First-principles data

We ran MACE-MPA-0 (machine-learned potential) on Y4PtAl3 (Pmm2) (-3% biaxial strain in the (010) plane) and found that its energy difference ΔE with respect to the unstrained lattice is 11.89 meV/atom and its mean biaxial stress (tension positive) is -2.812 GPa. When ZrNb2Ti3Ge2Si (Amm2, no. 38) (ε_biax = -2.4% in the (010) plane) is calculated with DFT-PBEsol, the near-Fermi-level density of states (DOS, window half-width ≈ 0.2 eV) is 0.392 states/eV per atom, the energy difference ΔE with respect to the unstrained lattice is 18.92 meV/atom and the mean biaxial stress (tension positive) is -7.885 GPa. When La2PbI2 (R-3m, no. 166) (ε_biax = +1% in the (001) plane) is calculated with rev-vdW-DF2, the mean atomic volume is 40.5 Å3/atom. We ran DFT-r2SCAN on TiAlMo5 (Fmm2, no. 42) (at 1.5 gigapascals) and found that its cell length a is 3.172 angstrom, its length of lattice vector b is 4.456 angstrom, its cell parameter along the c axis is 30.66 angstrom, its theoretical density is 8.501 g/cc, its nearest-neighbor distance averaged over all atoms is 2.692 angstrom and its shortest Mo–neighbor distance in the first coordination shell is 2.658 angstrom. We ran PET-OMat-S (machine-learned potential) on Ti2WRu4Co (C2/m, no. 12) and found that its Voigt–Reuss–Hill shear modulus is 53.22 GPa, its polycrystalline Young's modulus (Hill) is 148.1 GPa, its νH is 0.391, its polycrystalline longitudinal sound velocity is 5.243 km s⁻¹, its vt (polycrystal) is 2.218 km s⁻¹ and its θD^el is 307.9 K. When Ni2MnTaO6 (R3) is calculated with SevenNet-l3i5 (machine-learned potential), the c11 is 207.1 GPa, the c12 is 170.5 GPa, the c13 is 113.8 GPa, the c33 is 231.5 GPa and the c44 is -21.56 GPa. When ordered InTe0.5Se0.5 (P3m1, no. 156) is calculated with sX-LDA, the computed bandgap energy is 0.47 eV. When CH3SiNO (Pnma, no. 62) (at 2 gigapascals) is calculated with DD-r2SCANH, the computed bandgap energy is 9.01 eV. When TiNb2Mn3 (P4/mmm) is calculated with DFT-r2SCAN, the enthalpy of formation is -0.04 eV/atom. When Ba2NiO3F (P4/nmm) is calculated with r2SCAN+rVV10, the near-Fermi-level density of states (DOS, window half-width ≈ 0.4 eV) is 0.344 states/eV per atom, the spin polarization near EF is 36.84 % and the largest on-site spin moment is 0.962 Bohr magnetons. We ran HLE17 on CrAu7 (P4/mmm) and found that its computed bandgap energy is 0.00 eV. We ran DFT-HSE06 on Ag2GaAsSe4 (I-4) and found that its cell length a is 6.073 angstrom, its cell parameter along the c axis is 11.55 angstrom, its theoretical density is 5.271 g/cc and its nearest-neighbor distance averaged over all atoms is 2.510 angstrom. When Zr2PdNi3In2 (P-4m2) is calculated with LAK, the near-Fermi-level density of states (DOS, window half-width ≈ 0.2 eV) is 0.714 states/eV per atom. We ran DFT-HSE06 on SrLaAsSe (P2/m) and found that its computed bandgap energy is 0.42 eV. We ran DFT-HSE06 on Pb2ZnSnSe2S2 (Pm, no. 6) and found that its computed bandgap energy is 0.30 eV. We ran PET-MAD-S 1.6 (machine-learned potential) on IrIn2 (Fddd, no. 70) (ε_biax = +3% in the (001) plane) and found that its energy difference ΔE with respect to the unstrained lattice is 22.16 meV/atom and its mean biaxial stress (tension positive) is 5.584 GPa. We ran DFT-PBEsol on Fe4Co2PtNi3 (Amm2, no. 38) and found that its enthalpy of formation is -0.05 eV/atom. We ran DFT-PBEsol on Np2Te5 (P42/nmc, no. 137) and found that its enthalpy of formation is -0.44 eV/atom. When xenon (Xe) (Im-3m, no. 229) (at 1.5 gigapascals) is calculated with rVV10, the strong optical absorption onset E_onset at 10 μm⁻¹ is 6.770 eV, the reflectance (589 nm) is 8.128 %, the n(589 nm) is 1.798, the optical constant k at λ = 589 nm is 0.000, the n(193 nm) is 2.352 and the optical constant k at λ = 193 nm is 0.106. Experimentally, Xe (solid, Fm-3m) at ambient pressure has a refractive index of 1.443 (at 546.1 nm, solid at the triple point). When CsSrBi (P4/nmm) (at 2 GPa) is calculated with PBEsol+D3(BJ), the hole effective mass mh* harmonically averaged over directions is 0.613 m_0. We ran PET-OMat-S (machine-learned potential) on Fe2AlSe2 (I4/mmm, no. 139) and found that its bulk modulus is 44 GPa. We ran HSE06@PBE on InAl2As3 (Imm2, no. 44) (uniaxial strain ∥ [001]: +2%) and found that its computed Eg^dir is 1.710 eV. When V5Se2S2 (C2/m) (+2.4% biaxial strain in the (001) plane) is calculated with HSE12s, the near-Fermi-level density of states (DOS, window half-width ≈ 0.2 eV) is 0.422 states/eV per atom, the energy difference ΔE with respect to the unstrained lattice is 13.91 meV/atom and the mean biaxial stress (tension positive) is 6.006 GPa. When NiCo2CuAl4 (R-3m, no. 166) is calculated with DFT-r2SCAN, the enthalpy of formation is -0.48 eV/atom.